Computed values

wurtzite ZnO, palladium substitutional on zinc (PdZn), net spin 3 μB at charge +1 and 2 μB at charge 0; HSE06 hybrid DFT; (+1/0) thermodynamic transition level above the valence band edge 1.16 eV; (+1/0) thermodynamic transition level below the conduction band edge 1.38 eV